DFT results

- reaction Mo((CH3)3CN)2(N(CH3)2)2* + H* → Mo((CH3)3CN)2(N(CH3)2)* + HN(CH3)2* on Mo(110): harmonic transition-state theory on r2SCAN+rVV10//rev-vdW-DF2 (remark: the same calculation in rev-vdW-DF2 missed its lab check on barriers; only an estimate, as no saddle converged) log10 of the forward rate coefficient in s⁻¹ per surface site at 200 °C, for unit coverages of the reactants -5.8, log10 of the forward rate coefficient in s⁻¹ per surface site at 300 °C, for unit coverages of the reactants -2.4, log10 of the forward rate coefficient in s⁻¹ per surface site at 400 °C, for unit coverages of the reactants 0.0, log10 of the reverse reaction rate per site in s⁻¹ at unit coverages and 300 °C -5.4